Computed values

1. wurtzite-structure ZnO with 12.5% cation-site occupancy by indium and 6.25% charge-compensating metal-site vacancies, zero stress, single Zn39In6O48 SQS, monodomain state: r2SCAN+rVV10 clamped-ion e33 -0.51 C m⁻², internal-strain part of the piezoelectric stress constant e33 2.01 C m⁻², clamped-ion elastic modulus C33 287 GPa
2. In vacancy with added H near the amorphous Al2O3/amorphous In3GaZn2O8 interface, d_int = 2.3 Å (in a-In3GaZn2O8, from interface #1): hybrid DFT (HSE06) (remark: one site in one model; includes a wider rearrangement of the stack; the passivant doesn't stay bonded at the defect; its depth differs with its charge; not checked against measurements) binding energy relative to interstitial H 5.3 Å into amorphous In3GaZn2O8, bound positive, Fermi level at the amorphous In3GaZn2O8 valence band edge -0.96 eV
3. crystalline NiCl2 [R-3m], etch reaction NiCl2(s) + 2 CF3COOH(g) → Ni(CF3COO)2(g) + 2 HCl(g): ωB97M-V//r2SCAN+rVV10 (remark: only r2SCAN+rVV10 has a lab check's verdict; another spin state is close in energy) overall reaction energy per removed atom 2.94 eV
4. BaRh2P2 [I4/mmm], r²SCAN geometry: HSE06 + Boltzmann transport with a constant mean free path (remark: the same calculation in r2SCAN missed its lab check; a component's sign depends on the scattering that is assumed) ordinary low-field Hall coefficient R_H for B ∥ a at 295 K (negative for electrons) -0.362 ×10⁻¹⁰ m³/C, ordinary weak-field Hall coefficient at 295 K with the field along the c axis (negative for electron-like carriers) -1.19 ×10⁻¹⁰ m³/C, direction-averaged ordinary low-field Hall coefficient R_H at 295 K (negative for electrons) -0.636 ×10⁻¹⁰ m³/C
5. sinoite (disilicon dinitride oxide), Ge on the Si site (Ge_Si), charge 0, atom: O with 1 Si at 1.62 Å and 1 Ge at 1.75 Å, 1.8 Å from the defect: PBEsol ΔSCF on r2SCAN geometries (remark: such values missed their lab check) ΔBE(O 1s) vs. defect-free bulk -0.33 eV
6. a-Al2O3 with a surface OH coverage of 7.2 per nm², reaction [CH3S]* + Mo(CO)6 → [CH3S]Mo(CO)5* + CO at a full inhibitor layer of methanethiol (bound by MeSH + OH* → CH3S* + H2O; 4.5 per nm²), less one molecule per cell,, 1.11 nm² slab cell, gas phase at 10 Pa: transition-state theory on optB88-vdW//r2SCAN+rVV10 (remark: not checked against measurements; an unconfirmed saddle; one patch of a glass that a learned potential made; the slab has a lower form; with estimated vibrations) lg(r_net / s⁻¹) per site, competing pathways excluded, T = 150 °C -3.7, lg(r_net / s⁻¹) per site, competing pathways excluded, T = 250 °C -3.1, lg(r_net / s⁻¹) per site, competing pathways excluded, T = 350 °C -2.6
7. the gas-phase dissociative ionization e⁻ + SbCl2Br → SbCl2⁺ + Br + 2 e⁻: CCSD(T)//ωB97X-D3(BJ) (remark: not checked against measurements) thermodynamic threshold energy at 0 K 11.05 eV
8. nonpolar orthorhombic Pbcn polymorph of HfO2 at cation fractions of 6.25% Lu and 6.25% Ta, zero stress, one Hf28Lu2Ta2O64 special quasirandom structure (SQS): DFT (r2SCAN) (remark: not checked against measurements) computed band gap (counting any defect levels) 4.7 eV
9. InGaZnO4 [P2/m], Re on Ga's site, with its cations ordered, net spin 2 μB at charge +2 and 3 μB at charge +1: DFT (r2SCAN) (remark: one charge would lose its carrier to a band; such values missed their lab check) Franck–Condon relaxation energy in charge state +2 after a vertical transition from charge state +1 1.29 eV, Huang–Rhys factor in charge state +2, starting from the geometry of charge state +1 47, effective phonon energy at charge +2, +2/+1 configuration coordinate 24 meV, effective phonon energy at charge +1, +2/+1 configuration coordinate 23 meV, FWHM at 0 K of the luminescence from hole capture by a centre of charge +1 0.48 eV
10. third intermediate in the aqueous cleavage of the Si-O bond of Si(OH)F2-OSi(OH)3 (a cluster model of SiO2) by water, 3 further explicit waters, in pure water, associative path; at this point: adduct: B3LYP-D4/C-PCM Si-O bond distance (bond to the leaving group) 1.881 Å
11. freestanding (011)-oriented ZrO2 thin film 8 cation layers thick, cut from the ferroelectric orthorhombic Pca2_1 phase, P ∥ c, 3 × (O → 2 F) per face, 38 Å² cell: PBEsol on r2SCAN+rVV10 geometries (remark: not checked against measurements) relative energy of the parent bulk polymorph, referenced to bulk monoclinic P21/c 52.3 meV per cation, E_vac at the face with positive polarisation charge referenced to E_vac at the face with negative polarisation charge -1.58 eV
12. gas-phase reaction cyclo[CH(CH2CH3)CH2CH2CH2CH2] → cyclo[C(CH2CH3)CH2CH2CH2CH] + H2: ωB97M(2)//PBE0-D3(BJ) (remark: not checked against measurements) enthalpy of reaction at 298 K 108.5 kJ/mol
13. dissociation of adsorbed Al(C2H5)3 into adsorbed Al(C2H5)2 and C2H5 on mixed Al/Ni-terminated NiAl(110) precovered with 12.8 aluminum atoms per nm², periodic surface cell of 0.94 square nanometres: RPBE//rev-vdW-DF2 (remark: no saddle, as the path falls straight to the products) highest energy on the proposed pathway, relative to the vapour-phase reactant -0.22 eV
14. gas-phase dissociation BMe2(NMe2) → BMe(NMe2) + CH3: B2GP-PLYP-D3(BJ)//ωB97X-D3(BJ) (remark: not checked against measurements) 0 K bond dissociation energy 4.24 eV
15. beta-silicon nitride [P6_3/m], P–O defect pair (P_Si–O_N), charge +1, spin 1/2, on the N site with 3 Si at a mean 1.73 Å, about Cs symmetry, nucleus: P with 3 N at 1.65 to 1.66 Å, part of the defect and with the most spin: hybrid DFT (HSE06) (remark: this charge is never the stable one; the isotropic part lacks core polarization) ³¹P isotropic hyperfine interaction a_iso 2044 MHz, axial hyperfine parameter b of phosphorus-31 (with A∥ = a + 2b) 177 MHz
16. Ag_B in free-standing monolayer h-BN: r2SCAN+rVV10 (remark: the carrier is lower when delocalised; such values missed their lab check) (+/0) thermodynamic transition level above the valence band edge -0.68 eV, vacuum-aligned ε(+1/0) -6.72 eV
17. clean Ru(0001) surface, surface Ru atom (bonded to H and 9 Ru; level with the adsorbate-free surface's top heavy atom; one of 2 alike) beside reacted HexSH (split into C6H13S (on Ru) and H (on Ru)), at a coverage of 0.99/nm²: PBEsol ΔSCF on r2SCAN+rVV10 geometries (remark: its lab check passed, but had no case like this; other products may be lower) Ru 3d5/2 core-level binding energy relative to E_F (calibrated against one experimental peak) 279.68 eV, Ru 3d5/2 core-level shift with respect to the substrate line -0.32 eV
18. diamond (carbon), substitutional Ga (Ga_C), charge state -1, free-carrier scattering neglected, defect concentration 1 × 10²⁰ cm⁻³: PBEsol (partly with r2SCAN force constants) + T-matrix and Boltzmann transport (remark: the same calculation in r2SCAN missed its lab check on dopants that give free carriers) κ_L (300 K, boundary MFP 20 nm) 64.2 W/(m K), κ_L (300 K, boundary MFP 100 nm) 172 W/(m K), κ_L (300 K, boundary MFP 1000 nm) 321 W/(m K)
19. Mo(CO)2(NO) adsorbed on Mo(321): rev-vdW-DF2 (remark: some starts fell apart, so it may be short-lived) intra-adsorbate Mo–N bond length 2.07 Å, intra-adsorbate N–O bond length 1.44 Å
20. the gas-phase addition WOCl4 + H2 → WH(OH)Cl4: transition-state theory with Eckart tunneling on CCSD(T)//ωB97X-D3(BJ) (remark: not checked against measurements; may be far slower at low pressure; its basis overbinds saddles with such heavy atoms, so the barrier is probably too low) log10(k_∞/cm³ molecule⁻¹ s⁻¹) at 100 °C -39.3, log10(k_∞/cm³ molecule⁻¹ s⁻¹) at 200 °C -33.8, log10(k_∞/cm³ molecule⁻¹ s⁻¹) at 300 °C -30.0, log10(k_∞/cm³ molecule⁻¹ s⁻¹) at 400 °C -27.3
21. gas-phase reaction [Sc(OEt)3]2 → 2 Sc(OEt)3: a collision-limit estimate on PBE0-D3(BJ) (remark: not checked against measurements) log₁₀ of the upper-bound high-pressure-limit rate coefficient in s⁻¹ at 200 °C -6.0, log₁₀ of the upper-bound high-pressure-limit rate coefficient in s⁻¹ at 300 °C -0.8, log₁₀ of the upper-bound high-pressure-limit rate coefficient in s⁻¹ at 400 °C 2.8
22. c-indium oxide, interstitial Zn diffusion, path: the lowest for long-range travel, charge +2: DFT (r2SCAN) (remark: not checked against measurements) activation energy for migration 0.43 eV, pressure derivative of the migration barrier, dE_m/dP 5.7 Å3, dE_m/dε for in-plane biaxial strain, (001) plane (ε > 0 in tension, min. over orientations) -99 meV/%, strain derivative of the migration barrier for biaxial strain in the (001) plane (tensile positive), maximum over orientations -22 meV/%, minimum strain derivative of the migration barrier over orientations, uniaxial stress along [110] (tensile strain positive) -77 meV/%, (∂E_m/∂ε)_max over orientations, uniaxial stress along [110], tension positive 46 meV/%
23. a-Si:H with 10 at.% H (H12Si108 model), reaction Si-H + HF → Si-F + H2 of one molecule with one Si-H bond, at one 1.49 Å bond picked for a low transition state, with the attacked Si bonded to H at 1.49, H at 1.49, Si at 2.30 and Si at 2.30 Å, and the leaving H to Si at 1.49 Å, the 2nd of 2 such, with the molecule beside it, before it reacts: r2SCAN+rVV10 (remark: a learned potential made the glass) attacked-Si Bader charge 1.42 e, net Bader charge on the departing H -0.63 e, AIM charge on the fluorine atom from the reactant molecule -0.78 e, Bader charge of the transferred hydrogen 0.72 e
24. rearranged bare (010)-oriented beta-Ga2O3 surface that has adsorbed 0.7 × 10¹⁴ HF molecules/cm², in-plane supercell area: 1.37 nm2: r2SCAN+rVV10 (remark: a rebuilt layer, which a real surface needn't reach; from a provisional projection) average ICOHP of the H-O bonds for added H coordinated to 1 O -8.99 eV, ICOBI bond index of the H–O bonds, averaged over added H with O coordination number 1 0.69
25. a-Na2Si2O5, reaction Si-O + H2O → Si-OH + H-O of one molecule with one Si-O bond, lowest located in a site search for this bond type: PBE0-D3(BJ) on r2SCAN+rVV10 geometries (remark: the same calculation in r2SCAN+rVV10 missed its lab check on reaction energies; a learned potential made the glass; the search is unsure in glasses with a metal) reaction energy relative to the gas-phase molecule and the pristine glass (negative = exothermic) -1.34 eV
26. 2-atom Mo cluster on hydroxylated monoclinic HfO2(-111), with 2.3 terminal OH and 2.3 bridging OH per nm², lowest-energy structure found, unreacted with the surface: HSE06+D3(BJ)//r2SCAN+rVV10 (remark: the same calculation in r2SCAN+rVV10 missed its lab check) per-atom dissociation energy of the supported cluster into isolated adatoms 1.10 eV, energy to remove one atom from the cluster as an isolated adatom 2.20 eV, E_b/n relative to isolated gas-phase atoms (positive = bound) 2.48 eV
27. layer of adsorbed C5H5 on an Ir(111) slab, periodic surface cell of 1.61 square nanometres: r2SCAN+rVV10//rev-vdW-DF2 (remark: not checked against measurements) adsorbate formation energy averaged over the layer, 0.6 nm⁻², with chemical potentials set by CH4(g) and H2(g) 4.00 eV, adsorbate formation energy averaged over the layer, 1.2 nm⁻², with chemical potentials set by CH4(g) and H2(g) 4.10 eV, adsorbate formation energy averaged over the layer, 1.9 nm⁻², with chemical potentials set by CH4(g) and H2(g) 4.22 eV, adsorbate formation energy averaged over the layer, 2.5 nm⁻², with chemical potentials set by CH4(g) and H2(g) 4.29 eV, adsorbate formation energy averaged over the layer, 3.1 nm⁻², with chemical potentials set by CH4(g) and H2(g) 4.69 eV, adsorbate formation energy averaged over the layer, 3.7 nm⁻², with chemical potentials set by CH4(g) and H2(g) 5.22 eV
28. Bi adsorbed on free-standing monolayer 1T-PtSe2: r2SCAN+rVV10 (remark: depends on the cell's size; not checked against measurements) E^f[X^0] with μ_Bi fixed at bulk elemental Bi 1.58 eV
29. gas-phase dissociation Ge(OH)(OtBu)⁻ → Ge(OtBu)⁻ + OH: ωB97M-V//ωB97X-D3(BJ) (remark: not checked against measurements) ΔE of dissociation at 0 K 4.02 eV
30. elementary step CH3NH* + * → CH3N* + H* on θ-CuAl2(001) with Al termination: rev-vdW-DF2 r(N···H) of the scissile bond in the transition structure 1.56 Å, ν‡ (magnitude of the imaginary frequency, fixed slab) 1235 cm-1, net atomic Bader charges summed over the adsorbate in the transition state -1.69 e, zero-point energy contribution to the forward activation barrier -0.22 eV
31. isolated Ag atom on free-standing monolayer 1H-MoS2 containing a tilt grain boundary of misorientation angle 21.8° made of 5- and 7-membered rings with S-S homoelemental bonds: HSE06+rVV10 on r2SCAN+rVV10 geometries (remark: not checked against measurements; the path didn't fully converge; assumes that the spin changes freely) energy barrier for passing through the monolayer from the landing site 1.24 eV
32. gas-phase dissociative ionization e⁻ + Mn(MeCp)(CO)3 → Mn(MeCp)(CO)2 + CO⁺ + 2 e⁻: PBE0-D3(BJ)//ωB97X-D3(BJ) (remark: the double hybrid and the other functionals disagree; a ground state's spin is unsure) thermodynamic threshold energy at 0 K 16.02 eV